Calculated properties

amorphous mixed oxide of indium, gallium and zinc in the atomic proportions 2:3:1, Ga atom (bonded to 5 O at 1.90 to 2.00 Å), quenched sample no. 4, free of defects / r2SCAN with semicore states (remark: such values missed their lab check; a learned potential made the glass) / ⁷¹Ga NMR quadrupolar coupling parameter C_Q: -17.0 MHz
amorphous ternary oxide containing indium and gallium in a mole ratio of 1 to 2, Ga atom (bonded to 6 O at 1.91 to 2.15 Å), quenched sample no. 7, free of defects / r2SCAN with semicore states (remark: such values missed their lab check; a learned potential made the glass) / ⁷¹Ga NMR quadrupolar coupling parameter C_Q: 20.5 MHz
amorphous Ga2O3, Ga atom (bonded to 4 O; 2.03 Å from the defect) at an O vacancy (charge +2; the missing O was bonded to 3 Ga; nearest metals Ga at 1.6 Å, Ga at 2.0 Å, Ga at 2.1 Å, Ga at 3.6 Å and Ga at 3.6 Å) / HSE06 on r2SCAN geometries (remark: such values missed their lab check; a learned potential made the glass; includes a lasting rearrangement of the glass) / ⁷¹Ga NMR quadrupolar coupling parameter C_Q: -18.0 MHz
amorphous In-Ga-Zn oxide (In:Ga:Zn = 1:4:1), Ga atom (bonded to 4 O; 3.02 Å from the defect) at interstitial H (charge -1; as a hydroxyl; nearest metals Ga at 2.3 Å, Zn at 2.6 Å, Ga at 2.6 Å, In at 2.8 Å and Zn at 2.9 Å) / LAK on r2SCAN geometries (remark: such values missed their lab check; a learned potential made the glass; metals trap two of the electrons, and in HSE06 such forms are almost never as stable as charge +1; includes a lasting rearrangement of the glass) / ⁷¹Ga NMR quadrupolar coupling parameter C_Q: -14.7 MHz
amorphous ternary oxide containing indium and gallium in a mole ratio of 1 to 1, Ga atom (bonded to 4 O; to 5 O without the defect; 2.22 Å from the defect) at an O vacancy (charge 0; the missing O was bonded to 1 In and 2 Ga; nearest metals Ga at 1.4 Å, In at 1.9 Å, Ga at 2.2 Å, In at 3.6 Å and Ga at 3.7 Å) / LAK on r2SCAN geometries (remark: such values missed their lab check; a learned potential made the glass) / ⁷¹Ga NMR quadrupolar coupling parameter C_Q: -10.0 MHz
amorphous Ga-Zn oxide (Ga:Zn = 5:1), Ga atom (bonded to 4 O; 3.74 Å from the defect) at interstitial H (charge -1; as H on metal; nearest metals Zn at 1.7 Å, Ga at 1.7 Å, Ga at 2.6 Å, Ga at 2.6 Å and Ga at 3.3 Å) / LAK on r2SCAN geometries (remark: such values missed their lab check; a learned potential made the glass; usually not the lowest form at this charge) / ⁷¹Ga NMR quadrupolar coupling parameter C_Q: 31.4 MHz
amorphous ternary oxide containing indium and gallium in a mole ratio of 2 to 1, Ga atom (bonded to 4 O; to 5 O without the defect; 2.65 Å from the defect) at interstitial H (charge -1; as H on metal; nearest metals In at 1.8 Å, In at 2.0 Å, Ga at 2.7 Å, In at 3.5 Å and In at 3.6 Å) / r²SCAN (remark: such values missed their lab check; a learned potential made the glass; usually not the lowest form at this charge; includes a lasting rearrangement of the glass; the sign means little, as η is near 1) / ⁷¹Ga NMR quadrupolar coupling parameter C_Q: -13.1 MHz / η_Q: 0.95
amorphous Ga-Zn oxide (Ga:Zn = 2:1), Ga atom (bonded to 4 O; 2.88 Å from the defect) at interstitial H (charge -1; as H on metal; nearest metals Ga at 1.6 Å, Ga at 2.5 Å, Ga at 2.9 Å, Ga at 3.0 Å and Ga at 3.2 Å) / HSE06 on r2SCAN geometries (remark: such values missed their lab check; a learned potential made the glass; usually not the lowest form at this charge) / ⁷¹Ga NMR quadrupolar coupling parameter C_Q: 13.5 MHz
amorphous Ga-Zn oxide (Ga:Zn = 1:2), Ga atom (bonded to 4 O at 1.83 to 1.88 Å) (the lower in coupling of 2 such), defect-free, quenched sample 6 / r2SCAN with semicore states (remark: such values missed their lab check; a learned potential made the glass) / ⁷¹Ga NMR quadrupolar coupling parameter C_Q: -14.1 MHz
a-InGaZnO4 cooled at a rate of 3 × 10¹² K/s, Ga atom (bonded to 5 O; 3.37 Å from the defect) at an O vacancy with one H 2.2 Å away (charge -1; as H on metal; the missing O was bonded to 1 In, 1 Ga and 2 Zn; the metals nearest to the vacant site are Ga at 1.7 Å, Zn at 1.8 Å, Zn at 2.3 Å, In at 2.4 Å and Zn at 2.9 Å) / r²SCAN (remark: such values missed their lab check; a learned potential made the glass; metals trap two of the electrons, and in HSE06 such forms are almost never as stable as charge +1) / ⁷¹Ga NMR quadrupolar coupling parameter C_Q: -5.2 MHz / η_Q: 0.44
amorphous Ga-Zn oxide (Ga:Zn = 1:1), Ga atom (bonded to 4 O at 1.82 to 1.86 Å), defect-free, quenched sample 4 / r2SCAN with semicore states (remark: such values missed their lab check; a learned potential made the glass; the sign means little, as η is near 1) / ⁷¹Ga NMR quadrupolar coupling parameter C_Q: 11.3 MHz
amorphous ternary oxide containing indium and gallium in a mole ratio of 1 to 5, Ga atom (bonded to 5 O; 3.95 Å from the defect) at an O vacancy with one H 2.2 Å away (charge -1; as H on metal; the missing O was bonded to 3 Ga; the metals nearest to the vacant site are Ga at 1.5 Å, Ga at 1.6 Å, Ga at 2.2 Å, In at 3.2 Å and Ga at 3.4 Å) / HSE06 on r2SCAN geometries (remark: such values missed their lab check; a learned potential made the glass; metals trap two of the electrons, and in HSE06 such forms are almost never as stable as charge +1) / ⁷¹Ga NMR quadrupolar coupling parameter C_Q: -21.1 MHz